the aqueous cleavage of the Si-C bond of SiF3-CH3 (a cluster model of a low-k organosilicate) by water, 4 further explicit waters, in pure water, associative path | ωB97M-V/SMD//B3LYP-D4 (remark: this method missed its lab check) | reactant-complex free energy at 25 °C, referenced to the free reactants 28.2 kJ mol⁻¹ | Gibbs free energy change at 25 °C from the separated reactants to transition state 1 (Si-O bond-forming step) 41.2 kJ mol⁻¹ | Gibbs free energy of the first intermediate (adduct) relative to the separated reactants at 25 °C 32.0 kJ mol⁻¹ | G(TS2) − G(separated reactants) for H transfer at 25 °C 36.7 kJ mol⁻¹ | Gibbs energy ΔG of the 2nd intermediate (addition complex) relative to the infinitely separated reactants at 25 °C 35.7 kJ mol⁻¹ | Gibbs energy of the third transition state relative to the separated reactants (Si-C breaks and H transfer, 25 °C) 152.1 kJ/mol
V-O bond breaking by H2O2(aq), without O-O scission, in V2O5 modeled as a VO(OH)2-OVO(OH)2 cluster, 3 further explicit waters, etchant at 1 mol/L, a path on which the metal first binds the new group | r²SCAN-D4/SMD//B3LYP-D4 (remark: this method missed its lab check; includes the metal's uptake of water; the metal may hold too few waters; forms with a further bridge, which can be much lower, were left out) | reactant-complex free energy at 25 °C, referenced to the free reactants 16.1 kJ mol⁻¹ | Gibbs free energy change at 25 °C from the separated reactants to transition state 1 (V-O bond-forming step) 38.4 kJ mol⁻¹ | ΔG of the first intermediate (bond unbroken, new non-aqua ligand on the metal) vs. separated reactants at 25 °C 27.5 kJ mol⁻¹ | G(INT2) − G(separated reactants) at 25 °C (bond intact, new non-aqua ligand on the metal) -3.2 kJ mol⁻¹ | free energy of the third transition state (V–O bond forming, hydrogen transfer) with respect to the isolated reactants at 25 °C 18.3 kJ mol⁻¹ | Gibbs free energy of the third intermediate (bond intact, new non-water ligand on the metal) relative to the separated reactants at 25 °C -30.5 kJ mol⁻¹
wet-etch reaction in which liquid water breaks the Ge-Ge bond of germanium modeled as a GeH2(OH)-GeH3 cluster, 3 further explicit waters, in pure water, direct path with no adduct | r²SCAN-D4/SMD//B3LYP-D4 (remark: this method missed its lab check) | reactant-complex free energy at 25 °C, referenced to the free reactants 13.3 kJ mol⁻¹ | Gibbs energy of activation Δ‡G at 25 °C for step 1 (germanium–oxygen bond formation, germanium–germanium bond cleavage and hydrogen transfer) referenced to the separated reactants 137.9 kJ mol⁻¹ | ΔG(INT) relative to isolated reactants (bond cleaved, new group on central atom, T = 25 °C) 121.7 kJ mol⁻¹ | product-complex free energy at 25 °C, referenced to the free reactants 11.1 kJ mol⁻¹
aqueous cleavage of the Si-O bond of SiH3-OSiH3 (a cluster model of hydrogen silsesquioxane) by acid hydrolysis with H3O⁺, 3 further explicit waters, etchant at 1 mol/L, associative path | r²SCAN-D4/SMD//B3LYP-D4 (remark: this method missed its lab check; probably too high, as the hydronium must stay beside the bond) | reactant-complex free energy at 25 °C, referenced to the free reactants 36.2 kJ mol⁻¹ | Gibbs free energy of the first intermediate (adduct) relative to the separated reactants at 25 °C 71.6 kJ mol⁻¹ | G(TS2) − G(separated reactants) for H transfer at 25 °C 69.0 kJ mol⁻¹ | Gibbs energy ΔG of the 2nd intermediate (addition complex) relative to the infinitely separated reactants at 25 °C 70.0 kJ mol⁻¹ | TS3 free energy vs. free reactants (H transfer with Si-O bond rupture, 25 °C) 69.1 kJ mol⁻¹ | product-complex free energy at 25 °C, referenced to the free reactants 44.4 kJ mol⁻¹
aqueous cleavage of the Si-O bond of Si(OSiH3)2(CH3)-OSiH3 (a cluster model of a low-k organosilicate) by HF with acetic acid, 3 further explicit waters, etchant at 1 mol/L, its parts already together, associative path | PBE0-D3(BJ)/SMD//B3LYP-D4 (remark: this method missed its lab check) | reactant-complex free energy at 25 °C, referenced to the free reactants 30.5 kJ mol⁻¹ | ΔG‡(TS1) relative to separated reactants (Si–F formation + 2 H transfers, 25 °C) 76.7 kJ mol⁻¹ | Gibbs free energy of the first intermediate (adduct) relative to the separated reactants at 25 °C 69.6 kJ mol⁻¹ | G(TS2) − G(separated reactants) for H transfer at 25 °C 68.5 kJ mol⁻¹ | Gibbs energy ΔG of the 2nd intermediate (addition complex) relative to the infinitely separated reactants at 25 °C 58.8 kJ mol⁻¹ | product-complex free energy at 25 °C, referenced to the free reactants 25.1 kJ mol⁻¹
Si–H bond oxidation in Si(OH)3-H by aqueous H2O2, 3 further explicit waters, etchant at 1 mol/L, multistep oxidation | r²SCAN-D4/SMD//B3LYP-D4 (remark: this method missed its lab check) | reactant-complex free energy at 25 °C, referenced to the free reactants 11.0 kJ mol⁻¹ | activation free energy ΔG‡ from the isolated reactants to TS1 at 25 °C (H transfer with formation of the Si-O bond) 59.2 kJ mol⁻¹ | ΔGIM relative to the sum of the isolated reactants (adduct intermediate, T = 25 °C) 59.0 kJ mol⁻¹ | Gibbs free energy change from the separate reactants to transition state 2 (O–H bond formation, Si–H and O–O bond rupture, H transfer) at 25 °C 65.4 kJ mol⁻¹ | product-complex free energy at 25 °C, referenced to the free reactants -438.9 kJ mol⁻¹
the aqueous cleavage of the Si-N bond of Si(NHSiH3)(OSiH3)(OH)-NHSiH3 (a cluster model of silicon oxynitride) by HF, 3 further explicit waters, etchant at 1 mol/L, associative path | LC-ωPBE-D3(BJ)/SMD//B3LYP-D4 (remark: this method missed its lab check) | reactant-complex free energy at 25 °C, referenced to the free reactants 34.4 kJ mol⁻¹ | Gibbs free energy change at 25 °C from the separated reactants to transition state 1 (Si-F bond-forming step) 52.5 kJ mol⁻¹ | Gibbs free energy of the first intermediate (adduct) relative to the separated reactants at 25 °C -2.3 kJ mol⁻¹ | Gibbs energy ΔG of the 2nd intermediate (addition complex) relative to the infinitely separated reactants at 25 °C -2.8 kJ mol⁻¹ | ΔG‡(TS2) with respect to the separated reactants for Si–N bond scission at 25 °C 10.0 kJ mol⁻¹ | product-complex free energy at 25 °C, referenced to the free reactants -13.2 kJ mol⁻¹
wet-etch step in which aqueous H2F3⁻ breaks the Si-O bond of the SiO2 cluster model Si(OSiH3)3-OH, 3 further explicit waters, etchant at 1 mol/L, associative path | r²SCAN-D4/SMD//B3LYP-D4 (remark: this method missed its lab check) | reactant-complex free energy at 25 °C, referenced to the free reactants 16.2 kJ mol⁻¹ | activation free energy ΔG‡ from the isolated reactants to TS1 at 25 °C (H transfer with formation of the Si-F bond) 47.7 kJ mol⁻¹ | ΔGIM relative to the sum of the isolated reactants (adduct intermediate, T = 25 °C) 20.3 kJ mol⁻¹ | ΔG‡(TS2) with respect to the separated reactants for Si–O bond scission at 25 °C 34.0 kJ mol⁻¹ | product-complex free energy at 25 °C, referenced to the free reactants -4.6 kJ mol⁻¹
Ge-H scission by HF (aq., GeH2(SiH3)-H cluster for SiGe), 3 further explicit waters, etchant at 1 mol/L, direct path with no adduct | DLPNO-CCSD(T)/CBS//B3LYP-D4 plus ωB97M-V/SMD solvation (remark: this method missed its lab check) | reactant-complex free energy at 25 °C, referenced to the free reactants 30.9 kJ mol⁻¹ | G(TS) − ΣG(isolated reactants) at 25 °C for Ge–F formation and Ge–H scission with transfer of 4 H 167.0 kJ mol⁻¹ | product-complex free energy at 25 °C, referenced to the free reactants 23.7 kJ mol⁻¹
SiF3-N(SiH3)2 + NH4⁺/HF2⁻ reaction in water (Si–N cleavage, silicon nitride cluster model), 3 further explicit waters, etchant at 1 mol/L, its parts already together, associative path | PBE0-D3(BJ)/SMD//B3LYP-D4 (remark: this method missed its lab check) | reactant-complex free energy at 25 °C, referenced to the free reactants 34.2 kJ mol⁻¹ | Gibbs free energy of the first intermediate (adduct) relative to the separated reactants at 25 °C -14.6 kJ mol⁻¹ | G_rel of the second TS (H transfer and Si–F bond formation, 25 °C, zero at the isolated reactants) 20.1 kJ mol⁻¹ | Gibbs energy ΔG of the 2nd intermediate (addition complex) relative to the infinitely separated reactants at 25 °C 7.8 kJ mol⁻¹ | TS3 Gibbs energy vs. free reactants (2 H transfers, 25 °C) 8.7 kJ mol⁻¹ | ΔG(separated reactants → adduct IM3) at 25 °C -45.7 kJ mol⁻¹
the aqueous cleavage of the Nb-N bond of NbO(OH)2-NHNbO(OH)2 (a cluster model of the oxidised surface of a nitride of Nb) by HF2⁻, 3 further explicit waters, etchant at 1 mol/L, a path on which the metal first binds the new group | PBE0-D3(BJ)/SMD//B3LYP-D4 (remark: this method missed its lab check; includes the metal's uptake of water; the metal may hold too few waters; forms with a further bridge, which can be much lower, were left out) | reactant-complex free energy at 25 °C, referenced to the free reactants -34.8 kJ mol⁻¹ | Gibbs free energy change at 25 °C from the separated reactants to transition state 1 (Nb-F bond-forming step) -12.7 kJ mol⁻¹ | ΔG of the first intermediate (bond unbroken, new non-aqua ligand on the metal) vs. separated reactants at 25 °C -80.3 kJ mol⁻¹ | Gibbs energy at 25 °C of the second transition state, where the niobium–fluorine bond forms, referenced to infinitely separated reactants -63.5 kJ mol⁻¹ | G(INT2) − G(separated reactants) at 25 °C (bond intact, new non-aqua ligand on the metal) -89.9 kJ mol⁻¹ | product-complex free energy at 25 °C, referenced to the free reactants -125.8 kJ mol⁻¹
aqueous cleavage of the B-N bond of B(OH)2-NHBH2 (a cluster model of boron nitride) by H3PO4, 3 further explicit waters, etchant at 1 mol/L, associative path | ωB97M-V/SMD//B3LYP-D4 (remark: this method missed its lab check) | reactant-complex free energy at 25 °C, referenced to the free reactants 24.1 kJ mol⁻¹ | Gibbs free energy change at 25 °C from the separated reactants to transition state 1 (B-O bond-forming step) 55.3 kJ mol⁻¹ | Gibbs free energy of the first intermediate (adduct) relative to the separated reactants at 25 °C 51.0 kJ mol⁻¹ | G(TS2) − G(separated reactants) for H transfer at 25 °C 52.4 kJ mol⁻¹ | Gibbs energy ΔG of the 2nd intermediate (addition complex) relative to the infinitely separated reactants at 25 °C 48.0 kJ mol⁻¹ | TS3 Gibbs energy vs. free reactants (4 H transfers, 25 °C) 91.1 kJ mol⁻¹
aqueous oxidation of the Ge-Ge bond of GeH(GeH3)(SiH3)-GeH3 (a cluster model of SiGe) by peracetic acid, 3 further explicit waters, etchant at 1 mol/L, one-step oxidation | r²SCAN-D4/SMD//B3LYP-D4 (remark: this method missed its lab check) | reactant-complex free energy at 25 °C, referenced to the free reactants 24.0 kJ mol⁻¹ | Gibbs energy of the transition state relative to the separated reactants (2 Ge-O bonds form, Ge-Ge breaks and O-O breaks, 25 °C) 95.6 kJ/mol | product-complex free energy at 25 °C, referenced to the free reactants -308.9 kJ mol⁻¹
the aqueous oxidation of the Ge-Ge bond of GeHF2-GeH3 (a cluster model of germanium) by H2O2, 3 further explicit waters, etchant at 1 mol/L, multistep oxidation | ωB97M-V/C-PCM//B3LYP-D4 (remark: this method missed its lab check) | reactant-complex free energy at 25 °C, referenced to the free reactants 16.9 kJ mol⁻¹ | ΔG‡(TS1) relative to separated reactants (Ge–O formation + 2 H transfers, 25 °C) 58.7 kJ mol⁻¹ | ΔGIM relative to the sum of the isolated reactants (adduct intermediate, T = 25 °C) 53.6 kJ mol⁻¹ | Gibbs free energy change from the separate reactants to transition state 2 (Ge–O bond formation, Ge–Ge and O–O bond rupture, H transfer) at 25 °C 112.5 kJ mol⁻¹ | product-complex free energy at 25 °C, referenced to the free reactants -362.5 kJ mol⁻¹
aqueous cleavage of the Si-Si bond of Si(OH)-Si across the dimer of a nine-atom cage cut from Si(100) and capped with H (a cluster model of silicon) by water, 3 further explicit waters, in pure water, direct path with no adduct | r²SCAN-D4/SMD//B3LYP-D4 (remark: this method missed its lab check) | reactant-complex free energy at 25 °C, referenced to the free reactants 6.6 kJ mol⁻¹ | Gibbs energy of activation Δ‡G at 25 °C for step 1 (silicon–oxygen bond formation, silicon–silicon bond cleavage and hydrogen transfer) referenced to the separated reactants 66.6 kJ mol⁻¹ | ΔG(INT) relative to isolated reactants (bond cleaved, new group on central atom, T = 25 °C) 50.0 kJ mol⁻¹ | G_rel of the 2nd TS (2 H transfers, T = 25 °C, zero at isolated reactants) 45.0 kJ mol⁻¹ | product-complex free energy at 25 °C, referenced to the free reactants -73.9 kJ mol⁻¹
the aqueous cleavage of the In-P bond of In(OH)2(H2O)-PH2 (a cluster model of InP) by acid hydrolysis with H3O⁺, 3 further explicit waters, etchant at 1 mol/L, hydrolysis | ωB97M-V/SMD//B3LYP-D4 (remark: this method missed its lab check; includes the metal's uptake of water; the metal may hold too few waters) | reactant-complex free energy at 25 °C, referenced to the free reactants -38.7 kJ mol⁻¹ | G(TS1) − G(separated reactants) for H transfer at 25 °C 63.1 kJ mol⁻¹ | free-energy change at 25 °C from the separated reactants to the intermediate with the bond unbroken and no new group besides water on the metal 2.8 kJ mol⁻¹ | ΔG‡(TS2) with respect to the separated reactants for In–P bond scission at 25 °C 6.0 kJ mol⁻¹ | product-complex free energy at 25 °C, referenced to the free reactants 2.1 kJ mol⁻¹